{"formula": "β-phase Si3N4 (0001) surface with areal densities of 6.0 NH2/nm² and 6.0 NH/nm²", "case": "band of the antisymmetric N-H stretch of NH2 bonded to Si (one mode per cell) at the reacting site before the step N-H* + N-HfCl3* → (N)2HfCl2* + HCl (earlier: HfCl4 binds at N-H and loses Cl as HCl), 1.5 nm² cell", "xc": "PBEsol", "remark": "not checked against measurements; rough, from few k-points", "infrared intensity (per cell, summed over both in-plane directions) [km/mol]": 32}
{"formula": "amorphous In-Ga oxide (In:Ga = 1:1)", "case": "O atom (neighbours Ga at 1.77 Å (which has 4 O), Ga at 1.79 Å (4 O)), defect-free, quenched sample 8, 1 eV broadening, energy scale calibrated to ZnO's measured peak", "xc": "r2SCAN with a full core hole", "remark": "not checked against measurements; a learned potential made the glass", "peak cross-section of the O K-edge absorption (1st of 2 peaks) [Mb]": 0.89, "peak cross-section of the O K-edge absorption (2nd of 2 peaks) [Mb]": 0.68}
{"formula": "amorphous In-Ga oxide (In:Ga = 3:1)", "case": "In atom (bonded to 5 O; 3.29 Å from the defect) at an O vacancy holding one H (charge +1; as H on metal; the missing O was bonded to 4 In; nearest metals In at 1.9 Å, In at 2.3 Å, In at 2.6 Å, In at 2.8 Å and In at 3.3 Å)", "xc": "r²SCAN", "remark": "such values missed their lab check, which had only other elements; a learned potential made the glass", "quadrupole coupling C_Q of ¹¹⁵In [MHz]": 143, "field-gradient asymmetry η": 0.40}
{"formula": "elemental ruthenium", "sg": "#225", "case": "in compression along [110], other stresses relaxed", "xc": "r²SCAN", "remark": "past the first instability in r2SCAN", "shortest Ru-Ru distance (among the unstrained crystal's neighbours, at the highest stress) [Å]": 2.28, "longest Ru-Ru distance (among the unstrained crystal's neighbours, at the highest stress) [Å]": 2.74}
{"formula": "the reaction MoCl4(g) + 3 SiH3CH3(g) → MoSi2(s) + SiCl4(g) + 3 H2(g) + 3 CH4(g)", "xc": "optB88-vdW//rev-vdW-DF2", "remark": "this method missed its lab check, putting depositions too far uphill", "electronic reaction energy [eV]": -4.56, "reaction free energy with each gas at 1 bar (200 °C) [eV]": -5.56, "reaction free energy with each gas at 1 bar (300 °C) [eV]": -5.78, "reaction free energy with each gas at 1 bar (400 °C) [eV]": -6.00}
{"formula": "(111) face of bare nickel", "case": "ordered monolayer of the sulfonic acid C4H10O3S (R-SO3H → RSO3* + ½ H2, R = butyl), 3.85 molecules per nm², 1 per cell", "xc": "optB88-vdW on rev-vdW-DF2 geometries", "remark": "this kind of calculation missed its lab check; such changes were mostly too negative; noisy by about 0.05 eV", "change in work function on coating [eV]": -0.44}
{"formula": "Ge(100)(2×1)-H (one H atop each dimer atom) with 1.6 F per nm² substituted for H", "case": "1.28 nm² cell", "xc": "HSE06//r2SCAN+rVV10", "remark": "r2SCAN+rVV10 missed its lab check on level shifts", "shift of the vacuum level from the unmodified surface (against the potential deep in the slab) [eV]": 0.62}
{"formula": "an extra Mn atom in amorphous InGaZnO4", "case": "charge +4, Fermi level at mid-gap, mean over cells' lowest sites", "xc": "HSE06 on r2SCAN geometries", "remark": "not checked against measurements; a learned potential made the glass", "solution energy (against a free Mn atom) [eV]": -6.39}
{"formula": "perfect crystal of fcc Cu", "case": "pulled normal to (321) at 0 K with the lateral lattice held and no shear, in its smallest cell, which allows no slip, tension positive", "xc": "RPBE", "normal stress (at 0% strain) [GPa]": 0.4, "normal stress (at 3% strain) [GPa]": 5.4, "normal stress (at 6% strain) [GPa]": 9.1, "normal stress (at 9% strain) [GPa]": 11.9, "normal stress (at 12% strain) [GPa]": 14.0, "normal stress (at 15% strain) [GPa]": 15.3}
{"formula": "amorphous 2:3:1 indium-gallium-zinc oxide", "case": "O atom (bonded to 2 In and 1 Ga at 1.83 to 2.15 Å), defect-free, quenched sample 6", "xc": "LAK on r2SCAN geometries", "remark": "such values missed their lab check; a learned potential made the glass", "quadrupole coupling C_Q of ¹⁷O [MHz]": 5.26}
{"formula": "gaseous Ir(CH3O)3F3", "xc": "ωB97X-D3(BJ)", "dipole moment [D]": 3.41}
{"formula": "C", "sg": "Fd-3m", "case": "S on C's site next to Si on C's site, charge -1, spin 1/2, about Cs symmetry, nucleus: C with 4 C at 1.53 to 1.55 Å, 2.36 Å from the atom with the most spin, mean of 2 alike", "xc": "r2SCAN on HSE06 geometries", "net spin on the atom (in its Voronoi cell) [electrons]": 0.018}
{"formula": "borosilicate glass (BSG) with 4 B atoms per 15 Si atoms (Si30B8O72 cell)", "case": "one triplet O2 molecule, at one cell's bottleneck, in a ring of 6 Si, 2 B and 8 O atoms, centred 2.05 Å from the nearest atom of the undisturbed glass, closest contact O to O 2.43 Å", "xc": "r2SCAN+rVV10", "remark": "the glass is a bond-switching model; the search can miss sites where the gas takes an electron or reacts", "length of the hop over the barrier [Å]": 4.9, "largest net move of an atom of the glass in the hop over the barrier [Å]": 0.4, "barrier of that single hop from its shallower side (at coarser settings) [eV]": 0.25, "barrier of that single hop from its deeper side (at coarser settings) [eV]": 0.99}
{"formula": "α-quartz SiO2", "sg": "P3221", "case": "C on O's site next to interstitial Li, net spin 2 μB at charge +1 and 1 μB at charge 0, in a metastable form at charge 0", "xc": "HSE06 + one-dimensional multiphonon theory", "remark": "the pair isn't bound at some charges; such values missed their lab check badly, and real capture can be far faster", "direct multiphonon capture cross-section at 300 K (hole capture at charge 0) [cm²]": 1.1e-21, "direct multiphonon capture cross-section at 150 K (hole capture at charge 0) [cm²]": 5.6e-22, "direct multiphonon capture cross-section at 450 K (hole capture at charge 0) [cm²]": 4e-21, "direct multiphonon capture coefficient at 300 K (hole capture at charge 0) [cm³/s]": 6.4e-15, "activation energy of the capture cross-section near 300 K (hole capture at charge 0) [eV]": 0.06}
{"formula": "amorphous 3:1:1 indium-gallium-zinc oxide", "case": "In atom (neighbours O at 2.09, 2.10, 2.28 and 2.29 Å; H at 1.91 Å; nearest metal Ga at 3.19 Å; 1.91 Å from the defect) at an O vacancy holding one H (charge +1; as H on metal; the missing O was bonded to 4 In; nearest metals In at 2.1 Å, In at 2.2 Å, In at 2.6 Å, In at 2.6 Å and In at 3.7 Å)", "xc": "HSE06 on r2SCAN geometries", "remark": "such values missed their lab check, which had only other elements; a learned potential made the glass", "quadrupole coupling C_Q of ¹¹⁵In [MHz]": -298, "field-gradient asymmetry η": 0.74}
{"formula": "a Ga vacancy near the interface of pseudomorphic Al0.5Ga0.5N on GaN(0001)", "case": "1.6 Å into the GaN from interface 2, the N face, (000-1), of GaN against Al0.5Ga0.5N, at a site bonded to 4 N", "xc": "HISS", "remark": "one site in one model; the defect moves or rebonds away from this site; not converged with the cell's size; the same calculation in HSE06 missed its lab check", "effective correlation energy U (charge +3) [eV]": 0.89}
{"formula": "a-InGaZnO4 surface at a coverage of 6.9 OH/nm²", "case": "gain peak (mostly the bend of OH bonded to Si) in the infrared difference spectrum (after less before, reacting groups only, field normal to the surface, 20 cm-1 line width) of the step O-Si(SiCl3)Cl2* + H2O → O-Si(SiCl3)Cl(OH)* + HCl (earlier: Si2Cl6 binds at O-H and loses Cl as HCl; SiCl3 = trichlorosilyl), 1.2 nm² cell", "xc": "r2SCAN+rVV10", "remark": "such values missed their lab check in r2SCAN+rVV10; one small patch, and a learned potential made the glass; the product may have lower forms", "harmonic wavenumber [cm-1]": 1156}
{"formula": "α-quartz germanium oxide", "case": "pair made of N replacing O and Al replacing Ge, charge +1, spin 1/2, about C1 symmetry, nucleus: Ge with 4 O at 1.71 to 1.77 Å, 4.21 Å from the atom with the most spin", "xc": "PBEsol on HSE06 geometries", "remark": "the isotropic part lacks core polarization", "isotropic ⁷³Ge hyperfine coupling a [MHz]": -6.08, "axial ⁷³Ge hyperfine coupling b (A∥ = a + 2b) [MHz]": -0.44}
{"formula": "first transition state in the aqueous cleavage of the Si-O bond of Si(NH2)(OH)2-OSiH3 (a cluster model of silicon oxynitride) by HF with HCl", "case": "3 further explicit waters, etchant at 1 mol/L, its parts already together, associative path; at this point: Si-F forms", "xc": "ωB97M-V/SMD//B3LYP-D4", "Si-O Wiberg bond order (bond to the leaving group)": 0.75, "intrinsic atomic orbital charge on the central Si [e]": 1.92, "intrinsic atomic orbital charge on the leaving O [e]": -1.01, "Si-F Wiberg bond order (forming bond)": 0.14}
{"formula": "aqueous [Ir(C3H4N2)(OH)(H2O)4]²⁺ ion", "case": "octahedral, singlet, ligand bound by 1 ring N, protonated at ring N; ligand, in any protonation state: pyrazole", "xc": "ωB97M-V/SMD//B3LYP-D4 with 12 explicit outer waters", "remark": "a structure keeps a stray imaginary mode", "total intrinsic atomic orbital charge on the outer waters [e]": 0.50}
{"formula": "4H-SiC(000-1) surface with each topmost C atom terminated by one H atom", "case": "etch step H2O2(g) → H2O (near the surface, with no covalent bond to it) + O (on the site's neighbour Si and a further C), with the surface's Si-C parted (the first reaction of H2O2 near the C-Si back bond of (*Si)3CH), 0.98 nm² cell", "xc": "r2SCAN+rVV10", "remark": "a structure isn't fully relaxed; on the hexagonally stacked one of this polytype's two terraces", "change in the cell's outward dipole (at the transition state, from the surface before the step) [e Å]": -0.37}
{"formula": "titanium diboride", "sg": "#191", "case": "Bi replacing Ti, rich limits set by the pure elements or spontaneous vacancies, ignoring other compounds", "xc": "r²SCAN", "remark": "not checked against measurements; may not be converged with the cell's size", "solution energy (Ti-rich, Bi from bulk Bi) [eV]": 11.11, "solution energy (B-rich, Bi from bulk Bi) [eV]": 7.75}
{"formula": "amorphous 1:3:6 indium-gallium-zinc oxide", "case": "O atom (neighbours Ga at 1.85 Å (which has 4 O), Ga at 1.86 Å (4 O), Zn at 1.95 Å (4 O); 3.64 Å from the defect) at an O vacancy holding two H (charge 0; as two H on metals; the missing O was bonded to 1 Ga and 3 Zn; nearest metals Ga at 1.6 Å, Zn at 2.1 Å, Zn at 2.2 Å, Zn at 2.7 Å and Zn at 3.4 Å)", "xc": "HSE06 on r2SCAN geometries", "remark": "such values missed their lab check; a learned potential made the glass", "quadrupole coupling C_Q of ¹⁷O [MHz]": 6.13, "field-gradient asymmetry η": 0.23}
{"formula": "amorphous In-Ga-Zn oxide (In:Ga:Zn = 1:4:1)", "case": "O atom (bonded to 3 Ga and 1 Zn; 2.91 Å from the defect) at interstitial H (charge -1; as a hydroxyl; nearest metals Ga at 2.3 Å, Ga at 2.5 Å, Ga at 2.5 Å, Ga at 2.9 Å and In at 3.3 Å)", "xc": "LAK on r2SCAN geometries", "remark": "such values missed their lab check; a learned potential made the glass; metals trap two of the electrons, and in HSE06 such forms are almost never as stable as charge +1; includes a lasting rearrangement of the glass", "quadrupole coupling C_Q of ¹⁷O [MHz]": -2.19}